- Ge1 O4 Si1 (#5): rigid-ion Morse (force field) (remark: doubtful: the cell and its end members may not have kept one structure) enthalpy of mixing ΔH_mix from the Ibam end members SiO2 and GeO2 14.67 meV atom⁻¹